Compound	Symmetry	Case	Functional	Mean surface excess energy per unit area [J/m^2]	Mean tensile surface stress averaged over in-plane directions [N/m]
Yb2Pb(0001)	P63/mmc	YbPb-terminated, with Yb beneath and, on the other side, Yb-terminated, with YbPb beneath	r2SCAN	0.85	0.6
HoAl3(100)	Pm-3m	terminated by 2 Al, with HoAl beneath and, on the other side, HoAl-terminated, with 2 Al beneath	r2SCAN	1.33	1.9